triclinic C5H11F3N2 [P-1, triclinic] / r2SCAN+rVV10 / mean Bader charge (C): 0.49 e / mean Bader charge (H): 0.24 e / mean Bader charge (N): -1.34 e / mean Bader charge (F): -0.80 e
orthorhombic Co3K2Se4 [Fmmm, orthorhombic] / r2SCAN meta-GGA / volume: 23 Å³/atom